Calculated properties

Cd4ZnS5 (space group R3m) was studied in Stillinger-Weber (force field), where its bulk elastic modulus equals 69 GPa. Within OFR2, Al substituting for Zn in V7Zn (space group R-3m) (1 in 4) is found to have an average DOS within approximately ±0.4 eV of the Fermi level of 1.228 states/eV per atom. Within TM, orthorhombic LaInPo2 (space group Amm2) (remark: doubtful: it includes the strain energy of another functional's geometry) is found to have an E_f of -0.95 eV/atom. tetragonal Cs2TaBrI5 (space group I4mm) was studied in DFT-PBEsol, where its average DOS within approximately ±0.4 eV of the Fermi level equals 0.714 states/eV per atom. Within DFT-HSE06, a neutral aluminum vacancy defect (v_Al) (site 1 of 3) in orthorhombic Ru6Al5P (space group Immm) (24 atoms/cell) is found to have an average DOS within approximately ±0.4 eV of the Fermi level of 0.550 states/eV per atom. Within DFT-HSE06, tetragonal RbClF(110) surface (space group I4/mmm) (8.4 Å thick layer) is found to have an EA of 2.28 eV. Within PBEsol+DMFT, platinum substituting for iron (Pt_Fe) (site 1 of 4) in cubic Fe13Ge3 (space group Pm-3m) (substitution level 1/26) is found to have a largest long-lived d-shell local moment in the paramagnetic state of 2.259 μB and a largest equal-time local magnetic moment of any d shell of 2.559 μB. Within r2SCAN+rVV10, palladium substituting for silver (Pd_Ag) (site 1 of 4) in orthorhombic Ba3Ag8 (space group Immm) (substitution level 1/24) is found to have an average DOS within approximately ±0.4 eV of the Fermi level of 0.372 states/eV per atom.